When cubic niobium nitride (4.5 GPa) is calculated with r2SCAN, the average DOS within approximately ±0.2 eV of the Fermi level is 0.491 states/eV per atom.
When CdCuO2 in P3m1, no. 156 (+2.4% uniaxial deformation along [0001]) is calculated with rSCAN, the average DOS within approximately ±0.2 eV of the Fermi level is 0.443 states/eV per atom, the spin polarization near the Fermi level is -79.06 % and the maximum local spin moment is 0.624 μ_B.
We ran PBEsol on PtCo3SnS2 in R-3m, no. 166 (+0.8% uniaxial deformation along [0001]) (remark: doubtful) and found that its average DOS within approximately ±0.2 eV of the Fermi level is 0.820 states/eV per atom and its spin polarization near the Fermi level is -7.02 %.
When TaNb2CN2 in Immm, no. 71 is calculated with revPBE, the average DOS within approximately ±0.2 eV of the Fermi level is 0.427 states/eV per atom.
When LuNbTe2 in P-3m1, no. 164 is calculated with PBE, the average DOS within approximately ±0.2 eV of the Fermi level is 0.461 states/eV per atom and the mean Fermi velocity ⟨v_F⟩ is 3.046 10⁵ m/s.
When CrB-type calcium monosilicide is calculated with PBE+D3(BJ), the average DOS within approximately ±0.2 eV of the Fermi level is 0.429 states/eV per atom.
We ran WC on Mn3AgZn4 in Cmmm, no. 65 and found that its average DOS within approximately ±0.2 eV of the Fermi level is 0.641 states/eV per atom, its spin polarization near the Fermi level is -52.35 % and its maximum local spin moment is 3.162 μ_B.
When AuO2 in Cmcm is calculated with LDA, the average DOS within approximately ±0.2 eV of the Fermi level is 0.761 states/eV per atom.
When WC-type molybdenum mononitride in P-6m2, no. 187 (-2% uniaxial deformation along [1-100]) is calculated with AM05, the average DOS within approximately ±0.2 eV of the Fermi level is 0.527 states/eV per atom and the mean Fermi velocity ⟨v_F⟩ is 6.498 10⁵ m/s.
When LaYTi2O6 in P4/mmm, no. 123 is calculated with PBE, the average DOS within approximately ±0.2 eV of the Fermi level is 0.426 states/eV per atom.
We ran PBEsol on L21 ZnCo2Ge and found that its average DOS within approximately ±0.2 eV of the Fermi level is 0.659 states/eV per atom, its mean Fermi velocity ⟨v_F⟩ is 2.563 10⁵ m/s and its maximum local spin moment is 0.000 μ_B.
We ran PBEsol on BaSc2SnO6 in P4/mmm, no. 123 and found that its average DOS within approximately ±0.2 eV of the Fermi level is 0.703 states/eV per atom.
When B2 TiPd is calculated with SCAN, the average DOS within approximately ±0.2 eV of the Fermi level is 1.352 states/eV per atom and the mean Fermi velocity ⟨v_F⟩ is 3.848 10⁵ m/s.
We ran PBE on Ni2Au2CdGe in P-6m2, no. 187 (in the Ni2Cu2CdGe lattice) and found that its average DOS within approximately ±0.2 eV of the Fermi level is 0.498 states/eV per atom.
When CoPt2NiSi4 in Pm, no. 6 is calculated with PBE, the average DOS within approximately ±0.2 eV of the Fermi level is 0.306 states/eV per atom.
We ran vdW-DF-cx on TiNbN2 in C2/m (-1.5% uniaxial strain along [010]) and found that its average DOS within approximately ±0.2 eV of the Fermi level is 0.427 states/eV per atom.